Calculated properties

K₂N₂SO₅ (Pnma) | r²SCAN | shear modulus 17.1 GPa | Young's modulus 43.3 GPa | Poisson ratio 0.27 | density 2.58 g/cm³ | hydrostatic bulk modulus 31.4 GPa | universal anisotropy index 0.60
Y₆Ag₅Bi (Immm) | r²SCAN | shear modulus 25.1 GPa | Young's modulus 67.1 GPa | Poisson ratio 0.34 | density 7.17 g/cm³ | hydrostatic bulk modulus 68.7 GPa | universal anisotropy index 0.24
Rh3Al4 (R-3m) | r²SCAN | shear modulus 74.0 GPa | Young's modulus 194 GPa | Poisson ratio 0.31 | density 6.77 g/cm³ | hydrostatic bulk modulus 173 GPa | universal anisotropy index 0.24
LaScAs₂ (R3̄m) | r²SCAN | shear modulus 48.0 GPa | Young's modulus 120 GPa | Poisson ratio 0.25 | density 5.55 g/cm³ | hydrostatic bulk modulus 78.4 GPa | universal anisotropy index 0.49
MnNb3S6 (P6322) | r²SCAN | shear modulus 51.9 GPa | Young's modulus 127 GPa | Poisson ratio 0.22 | density 4.73 g/cm³ | hydrostatic bulk modulus 70.0 GPa | universal anisotropy index 0.74 [expt.: density = 4.78 g/cm³ (X-ray)]
Ca4Ni3C5 (C2/m) | r²SCAN | shear modulus 35.4 GPa | Young's modulus 93.5 GPa | Poisson ratio 0.32 | density 3.54 g/cm³ | hydrostatic bulk modulus 86.0 GPa | universal anisotropy index 3.1
Nb₂Fe₃Zn (R3̄m) | r²SCAN | shear modulus 88.1 GPa | Young's modulus 225 GPa | Poisson ratio 0.28 | density 8.40 g/cm³ | hydrostatic bulk modulus 168 GPa | universal anisotropy index 0.30
BaCuInF₇ (C2/c) | r²SCAN | shear modulus 26.1 GPa | Young's modulus 67.3 GPa | Poisson ratio 0.29 | density 5.23 g/cm³ | hydrostatic bulk modulus 44.5 GPa | universal anisotropy index 1.3